formula & symmetry & functional & result \\
\hline
Mn$_{3}$ICl$_{7}$ & Cm & DFT-HSE06 & magnitude of the largest Mn magnetic moment within atomic spheres 4.24 Bohr magnetons; magnitude of the largest I magnetic moment within atomic spheres 0.21 Bohr magnetons \\
Sc$_{3}$TiFe$_{8}$ & R3m & DFT-r2SCAN & elastic constant C$_{11}$ 247 GPa; elastic constant C$_{12}$ 83.9 GPa; elastic constant C$_{13}$ 76.5 GPa; elastic constant C$_{33}$ 255 GPa; elastic constant C$_{44}$ 73.9 GPa; elastic constant C$_{14}$ -10.5 GPa \\
Ge(SeO3)2 & P21/c & DFT-r2SCAN & hole effective mass along b 3.6 m_e; hole effective mass at 9° from the c* axis 6.6 m_e; m$_{h}$ at 9° to [100] 14 m_e \\
Tl3O(OH) & C2/m & DFT-r2SCAN & r2SCAN band gap without spin-orbit coupling 0.91 eV \\
FeCoP & P$\bar{6}$2m & DFT-r2SCAN & minimum cobalt–phosphorus bond distance d$_{min}$ 2.15 Å; minimum iron–phosphorus bond distance d$_{min}$ 2.28 Å \\
Ba2Zn3Al4Ge & P-4m2 & DFT-r2SCAN & maximum ρλ over the transport axes 45.3 ×10⁻¹⁶ Ω m² \\
Cr2C & R-3m & DFT-r2SCAN & net magnetic moment μ 0.00 μ_B/atom \\
Bi4Mg(P2O7)4 & P1 & DFT-r2SCAN & per-atom electron population of the occupied O(2p) states 5.0; O 2p-band center vs. VBM (occupied states) -3.37 eV \\
Mg$_{5}$TiIn$_{2}$ & Amm2 & DFT-r2SCAN & net magnetic moment μ 0.00 μ_B/atom \\
Ru$_{2}$ZrIn & P4/mmm & DFT-r2SCAN & per-atom electron population of the occupied Ru(4d) states 7.5; occupied Ru 4d band center relative to the Fermi level -1.93 eV; per-atom electron population of the occupied Zr(4d) states 2.8; occupied Zr 4d band center relative to the Fermi level -2.60 eV; per-atom electron population of the occupied In(5s) states 1.0; occupied In 5s band center relative to the Fermi level -6.55 eV \\
FeNi$_{15}$Zn$_{4}$ & P4/mmm & DFT-r2SCAN & iron electric field gradient (V$_{zz}$) 0.03 ×10²¹ V/m² \\
LaNiBi2 & P4/nmm & r²SCAN+rVV10 & electronic density of states at the Fermi level N(E$_{F}$) 0.73 per eV per atom \\
C8H13N3O5 & P21 & r²SCAN+rVV10 & DOS effective mass m$_{d}$* of the conduction band 6.8 m_e; effective DOS N$_{c}$ (T = 300 K) 4.4e+20 cm⁻³; energy separation to the next conduction band 0.00 eV; valence-band hole effective mass 15 m_e; hole DOS mass m$_{dh}$ 11 m_e; valence band effective density of states N$_{v}$ at 300 K 9.1e+20 cm⁻³ \\
ThP$_{4}$O$_{12}$ & P$\bar{1}$ & DFT-r2SCAN & elastic constant C$_{44}$ 34.1 GPa; elastic constant C$_{55}$ 41.6 GPa; elastic constant C$_{66}$ 35.4 GPa; elastic constant C$_{14}$ -7.1 GPa; elastic constant C$_{15}$ -7.4 GPa; elastic constant C$_{16}$ -0.9 GPa \\
Ba$_{5}$RhAu$_{2}$ & Pbam & DFT-r2SCAN & rhodium electric field gradient (V$_{zz}$) -6.38 ×10²¹ V/m²; Rh-site field-gradient asymmetry parameter 0.01 \\
Sr8In2Sn & Immm & DFT-r2SCAN & electronic density of states at the Fermi level N(E$_{F}$) 0.36 per eV per atom \\